Simulation summary

| Compound | Space group | Case | Method | Remark | Result |
|---|---|---|---|---|---|
| ZrCo3 | Pm-3m | - | PBEsol | - | magnetic moment 0.66 μB per atom |
| MgSc2GeO6 | P-6m2, #187 | - | HSE06 | - | calculated band gap 3.05 eV |
| SnF4 | C2/c | at 4 GPa | r2SCAN+D3(BJ) | without LO-TO splitting | highest zone-center phonon 561 cm⁻¹ |
| VHf2NbO8 | Cmm2, #35 | - | PET-OMat-S (machine-learned potential) | - | bulk modulus 201 GPa |
| ScTi2VO6 | R3, #146 | R3 order with 25% unlike pairs | PBEsol | doubtful | volume 10.4 Å³ per atom |
| TaVIr2 | I4/mmm, #139 | - | PBEsol | doubtful | energy relative to the P4/mmm order with 0% unlike pairs 4.386 meV/atom |
| alpha-NiMoO4 | C2/m | +0.8% biaxial strain in the (100) plane | BLYP | - | magnetic moment 0.33 μB per atom |
| Sc3GaAl3N7 | R3m, #160 | - | r2SCAN | - | hole mass (harmonic mean over directions) 0.669 m_e |
| Mn2C | I4/mcm, #140 | - | LDA | - | density of states within about 0.2 eV of the Fermi level 1.235 states/eV per atom; spin polarisation near the Fermi level 4.16 %; largest spin moment on one atom 0.429 μB |
| Nb6MoOs | Pmmm, #47 | - | MACE-MPA-0 (machine-learned potential) | - | shear modulus (Hill average) 63.40 GPa; Young's modulus (Hill average) 175.1 GPa; Poisson's ratio (Hill average) 0.381; longitudinal speed of sound in a polycrystal 5.710 km/s; transverse speed of sound in a polycrystal 2.503 km/s; elastic Debye temperature 325.3 K |
| GeTiO3 | Pm-3m, #221 | - | HSEsol | - | onset of strong absorption (10 per μm) 3.784 eV; reflectance at 589 nm 24.61 %; refractive index at 589 nm 2.969; extinction coefficient at 589 nm 0.000; refractive index at 193 nm 2.256; extinction coefficient at 193 nm 2.460 |
| Sr2ZrPd3Sb4 | P-4m2, #115 | - | LDA (VWN) | - | density of states within about 0.2 eV of the Fermi level 0.411 states/eV per atom |
| PdSiSe3 | C2/m, #12 | -2% uniaxial strain along [100] | r2SCAN+rVV10 | - | volume 23.7 Å³ per atom |
| PtNb2S6 | C2/m | - | r2SCAN+D3(BJ) | - | density 5.431 g/cm³; mean distance to the nearest neighbour 2.416 Å; lattice constant a 12.78 Å; lattice constant b 3.435 Å; lattice constant c 8.280 Å; β of the conventional cell 105.3 ° |
| MgHg2SSe2 | P3m1 | - | PBEsol | - | volume 21.3 Å³ per atom |
| Cu2MnGeS4 | I-42m | -1% biaxial strain in the (001) plane | r2SCAN | - | onset of strong absorption (10 per μm) 2.016 eV; reflectance at 589 nm 29.59 %; refractive index at 589 nm 3.285; extinction coefficient at 589 nm 0.548; refractive index at 193 nm 2.232; extinction coefficient at 193 nm 1.577 |